Simulation summary

Compound & Symmetry & Case & Method & Remark & Result \\
\hline
Ta$_{2}$AlScO$_{8}$ & P2 & - & PBEsol & - & hole mass (harmonic mean over directions) 1.908 m_e \\
Fe$_{4}$As & Pm$\bar{3}$m & - & PW91 & - & density of states within about 0.2 eV of the Fermi level 1.103 states/eV per atom; spin polarisation near the Fermi level -70.53 %; largest spin moment on one atom 3.163 μB \\
Pb2ZrSnO6 & P4mm & - & mBJ & - & hole mass (harmonic mean over directions) 0.845 m_e \\
BiSbSeTe2 & - & sheet & HSE06@PBE & doubtful & electron affinity 4.29 eV \\
TaInLiP$_{3}$ & Ama2 & - & PET-MAD-S 1.6 (machine-learned potential) & doubtful: it relaxed to a cell whose proportions differ from the given one's by over 8% & bulk modulus 46 GPa \\
B2 cobalt monosilicide & - & - & PW91 & - & net magnetic moment 0.26 μB per atom \\
VHfO$_{4}$ & P$\bar{4}$m2 & under 20 GPa & PBE & doubtful & mean distance to the nearest neighbour 1.973 Å \\
LaAgOS (lanthanum silver oxysulfide) & P3m1 & +1.6% equibiaxial strain in (0001), other strain components zero & HSE06@PBE & - & calculated smallest direct gap 1.399 eV \\
Al$_{2}$LuLaO$_{6}$ & I$\bar{4}$2m & +1.2% equibiaxial strain in (100) & r²SCAN & - & calculated smallest direct gap 4.283 eV \\
AuInSe2 & P3m1 & - & PBE & - & density of states within about 0.2 eV of the Fermi level 0.201 states/eV per atom; mean Fermi velocity 3.572 10⁵ m/s \\
ordered Hg$_{0.2}$Cd$_{0.8}$S$_{0.8}$Se$_{0.2}$ & I$\bar{4}$m2 & - & PET-OMAD-S (machine-learned potential) & - & lowest optical phonon at the zone centre (negative if imaginary) 28.82 cm⁻¹ \\
MoVS$_{2}$Se$_{2}$ & P$\bar{6}$m2 & - & LDA & - & net magnetic moment 0.06 μB per atom \\
Al$_{5}$CuNi$_{4}$ & P$\bar{6}$m2 & - & MACE-MPA-0 (machine-learned potential) & - & volume 12.6 Å³ per atom \\
ordered Ba$_{0.5}$Ca$_{0.5}$Hf$_{0.5}$Zr$_{0.5}$O$_{3}$ & Pmmm & in the BaPbHfZrO$_{6}$ lattice & PBE & - & mean electron effective mass 0.51 electron masses \\
PtZrP$_{2}$Cl$_{2}$ & P2/m & - & PBE & - & density of states within about 0.2 eV of the Fermi level 0.303 states/eV per atom \\
InGaO3 & R32 & - & PBE & - & mean electron effective mass 0.18 electron masses \\
cubic calcium hafnate & - & - & SevenNet-l3i5 (machine-learned potential) & - & volume 13.8 Å³ per atom \\
Ga$_{2}$Pd$_{2}$Ce & P4/nmm & - & PBEsol & - & spin polarisation near the Fermi level 46.74 %; largest spin moment on one atom 0.572 μB \\
Sc$_{3}$B$_{2}$N$_{5}$ & C2/m & - & PET-OMAD-S (machine-learned potential) & - & shear modulus (Hill average) 65.93 GPa; Young's modulus (Hill average) 171.9 GPa \\
BaCoSO & Cmcm & spins alternating (001) planes & PBEsol & - & density 5.582 g/cm³; mean distance to the nearest neighbour 2.219 Å \\
AlTaO$_{4}$ (aluminum tantalate) & I4$_{1}$md & - & LDA & doubtful: it includes the strain energy of another functional's geometry & energy relative to the C2/m structure 24.18 meV/atom \\
TiVO4 & I-4m2 & -0.75% biaxial strain in the (001) plane & LDA & - & strain normal to the (001) plane 1.393 % \\
SnInAu$_{4}$ & R3 & - & PBEsol & - & volume 19.4 Å³ per atom \\
NiCo$_{3}$Si$_{8}$ & Cmmm & - & TPSS & - & calculated band gap 0.00 eV \\
La$_{3}$BaP$_{3}$S & P$\bar{6}$m2 & - & PET-OMat-S (machine-learned potential) & - & volume 33.5 Å³ per atom \\
ordered InAs$_{0.5}$Sb$_{0.5}$ & P3m1 & - & PET-OMAD-S (machine-learned potential) & - & formation energy -0.12 eV per atom \\
ordered W$_{0.5}$Mo$_{0.5}$N & Pmc2$_{1}$ & -3% equibiaxial strain in (100) & PBEsol & - & volume 9.5 Å³ per atom \\
ordered Hf$_{0.75}$Zr$_{0.25}$O$_{2}$ & P$\bar{4}$3m & - & PBEsol+U & doubtful & hole mass (harmonic mean over directions) 1.933 m_e \\
SnPbSe$_{2}$ & R$\bar{3}$m & ε = +3.6% along [11$\bar{2}$0], all other strain components zero & PBE & - & energy relative to the unstrained cell 8.610 meV/atom; uniaxial stress, positive in tension 2.693 GPa \\
ScBN2 & R3 & - & r²SCAN+D3(BJ) & - & volume 11.7 Å³ per atom \\
SnTiHf$_{2}$O$_{8}$ & P2 & - & SevenNet-0 (machine-learned potential) & - & formation energy -2.96 eV per atom \\
Sr2HfSnO6 & P4/mcc & - & rSCAN & doubtful: it includes the strain energy of another functional's geometry & energy relative to the I4/m order 5.033 meV/atom \\